Calculated properties

rhombohedral Ge4TeSe3 (space group R3m) was studied in DFT (PBE), where its average volume per atom equals 25.0 Å^3/atom. trigonal Mg2AsCl (space group P3m1) (biaxially strained by -2.4% in the (0001) plane) was studied in MACE-MPA-0+D3(BJ) (machine-learned potential), where its average volume per atom equals 22.0 Å^3/atom.